Simulation summary

Formula, Symmetry, Case, Method, "Single-grain lattice thermal conductivity κl (a axis, 100 nm grain) [W m-1 K-1]", Lattice contribution to the thermal conductivity along b within one grain of size 100 nm [W m-1 K-1], Lattice thermal conductivity along the c axis within a single 100 nm grain [W m-1 K-1]
P10Si7Sr, #1, 300 K, r2SCAN meta-GGA, 1.7, 1.4, 1.3
Al4Mn2O18Si5, #66, 300 K, r2SCAN+U, 3.1, 2.9, 4.2
AsPRh, #14, 600 K, r2SCAN meta-GGA, 9.3, 11, 10
FeMg2NbO6, #146, 300 K, r2SCAN+U, 5.0, 5.0, 4.7